Within DFT (PBE), ScAlO3 (C2/m) (remark: doubtful: it includes the strain energy of another functional's geometry) is found to have an E_f of -3.26 eV atom⁻¹.